Within DFT (PBEsol), La3NTe [Cmcm] is found to have an atomic volume of 26 Å³/atom.